Computed values

We ran PBEsol on the Pt/Co2/Rh1/Au1 stack under −2.5% strain and found that its E_strain (magnet + cap) is 1.50 J/m².
We ran PBEsol on the strained Rh/Co1/Ni2/Re1/Ag2 stack (ε = +1.5%) and found that its E_strain (magnet + cap) is 2.25 J/m².
When the stack of osmium substrate, Co3 film and Cu2 capping layer at a strain of −0.8% is calculated with PBEsol, the E_strain (magnet + cap) is 2.28 J/m².
When the Ru/Co3/Ir1/Cu3 stack under −1.5% strain is calculated with PBEsol, the E_strain (magnet + cap) is 1.72 J/m².
When the Os/Co2/Re1/Cu2 stack under −0.8% strain is calculated with PBEsol, the E_strain (magnet + cap) is 1.70 J/m².
We ran PBEsol on Os/Co2/Re1/Ag1 at −0.5% strain and found that its E_strain (magnet + cap) is 1.50 J/m².